First-principles data

α-aluminum oxide, arsenic at the oxygen position, net magnetization 1 μB (q = +4), 0 μB (q = +3) by HISS (remark: it has rearranged away from the named sites; an unsure charge correction; such values missed their lab check) -> relaxation energy in charge state +4, from the equilibrium geometry of charge state +3 1.72 eV, HR factor, q = +4, starting at the q = +3 geometry 35, effective vibrational energy ħΩ of the charge +4 state along the +4/+3 configuration coordinate 42 meV, relaxation energy in charge state +3, from the equilibrium geometry of charge state +4 1.74 eV, HR factor, q = +3, starting at the q = +4 geometry 29, effective vibrational energy ħΩ of the charge +3 state along the +4/+3 configuration coordinate 52 meV
V_O + F near the SiO2/GaN(1-100) interface, 0.7 Å into the a-SiO2 from interface 1 by HISS (remark: one site in one model; a metastable level in HSE06; the same calculation in HSE06 missed its lab check) -> (0/-1) charge transition level above the VBM of GaN 3.83 eV
α-quartz SiO2(0001) with 9.7 geminal silanols/nm² and 2.8 added HF/nm², one impact of a neutral 25 eV Ar atom, incident along the normal, aimed at a point 0.1 Å from the highest Si atom, on a line that passes 1.57 Å from H 1.6 Å above the top and 1.78 Å from O 1.6 Å above the top, slab at 0 K, at the moment of the greatest force on the projectile by PBEsol on r2SCAN geometries (remark: not checked against measurements; one trajectory, not a mean) -> potential energy U, with U = 0 for the slab at rest and the projectile infinitely far away 8.97 eV
platinum silicide (Pnma), free-standing 1.17 nm diameter [100] nanowire, modeled as a periodic Pt20Si20 cell of 40 atoms by PBEsol on rescaled r2SCAN geometries (remark: not checked against measurements; partly reconstructed from the ideal cut) -> energy per atom relative to the bulk crystal at 0 K 0.514 eV atom⁻¹, excess energy per unit nominal surface area at 0 K 1.61 J m-2